- Al$_{40}$Ba$_{21}$ (space group P31m, #157): r²SCAN absorption of a small sphere in water (400 to 700 nm) 14 μm²/μm³, absorption of a small sphere in water (700 to 1350 nm) 5.0 μm²/μm³
- Ag2TeSe2 (space group C2/m): r2SCAN+rVV10 absorption of a small sphere in water (400 to 700 nm) 8.7 μm²/μm³, absorption of a small sphere in water (700 to 1350 nm) 3.4 μm²/μm³
- AuPd$_3$Te$_8$ (space group C2/m, #12): r2SCAN+rVV10 absorption of a small sphere in water (400 to 700 nm) 14 μm²/μm³, absorption of a small sphere in water (700 to 1350 nm) 2.4 μm²/μm³
- Ag$_5$PtSr$_6$ (space group Cmmm, #65): r²SCAN absorption of a small sphere in water (400 to 700 nm) 30 μm²/μm³, absorption of a small sphere in water (700 to 1350 nm) 14 μm²/μm³
- LaCuZn (space group P-6m2): r²SCAN absorption of a small sphere in water (400 to 700 nm) 29 μm²/μm³, absorption of a small sphere in water (700 to 1350 nm) 3.3 μm²/μm³
- Tm4RhIn (space group F-43m): r²SCAN absorption of a small sphere in water (400 to 700 nm) 15 μm²/μm³, absorption of a small sphere in water (700 to 1350 nm) 5.2 μm²/μm³
- BiSb$_3$Se$_2$Y$_6$ (space group C2/m, #12): r2SCAN+rVV10 absorption of a small sphere in water (400 to 700 nm) 12 μm²/μm³, absorption of a small sphere in water (700 to 1350 nm) 12 μm²/μm³
- GaSb$_2$Zr$_6$ (space group P-62m, #189): r²SCAN absorption of a small sphere in water (400 to 700 nm) 15 μm²/μm³, absorption of a small sphere in water (700 to 1350 nm) 3.9 μm²/μm³